Task: estimate the PBEsol result for Sn_Nb in tetragonal W5NbTa4 in P4/mmm, tetragonal (1-in-4 replacement).
Answer: substitution energy E_sub 1.60 eV

Task: estimate the r2SCAN result for Ti substituting for Al in B2 IrAl in Pm-3m (1 in 16).
Answer: substitution energy E_sub 0.25 eV

Task: estimate the r2SCAN result for Pb_Si (6-fold site) in orthorhombic Ni4ZrSc2Si4 in Immm, orthorhombic (1-in-16 replacement).
Answer: substitution energy E_sub 2.68 eV

Task: estimate the r2SCAN result for Br_S (site 3 of 7) in trigonal Mo3TaS7Se in P3m1, trigonal (1-in-28 replacement) (remark: doubtful: it includes the strain energy of another functional's geometry).
Answer: substitution energy E_sub -0.16 eV

Q: What does PBEsol give for Be_Ga in tetragonal GaAgTe2 in I-42d, tetragonal (1-in-8 replacement)?
A: The substitution energy E_sub is 0.49 eV.

Q: What does PBEsol give for Mg substituting for Sn in Ag6SnSb in P4/mmm (1 in 4) (remark: doubtful)?
A: The substitution energy E_sub is -0.40 eV.

Q: What does optB86b-vdW give for Te substituting for Ta (site 2 of 2) in 6R-TaS2 in R3m (1 in 8) (remark: doubtful: it includes the strain energy of another functional's geometry)?
A: The substitution energy E_sub is 4.91 eV.

Task: estimate the PET-OMAD-S (machine-learned potential) result for Sb substituting for Si (site 2 of 4) in Sn2Si2Ge3 in Cm (1 in 12).
Answer: substitution energy E_sub 0.33 eV

Task: estimate the SevenNet-l3i5 (machine-learned potential) result for Al_Ga in rhombohedral Ga3In5As8 in R3, rhombohedral (1-in-6 replacement).
Answer: substitution energy E_sub -0.28 eV

Q: What does MS1 give for Pt_Pd in cubic ZnAgPd2 in Fm-3m, cubic (1-in-16 replacement) (remark: doubtful: it includes the strain energy of another functional's geometry)?
A: The substitution energy E_sub is 0.23 eV.

Q: What does r²SCAN+SOC give for Ta_Al (site 2 of 2) in D022 Al3Nb (1-in-27 replacement)?
A: The substitution energy E_sub is 2.01 eV.

Task: estimate the MACE-MPA-0 (machine-learned potential) result for Mn_Nb (12-fold site) in tetragonal Nb3Be2 in P4/mbm, tetragonal (1-in-18 replacement).
Answer: substitution energy E_sub 0.39 eV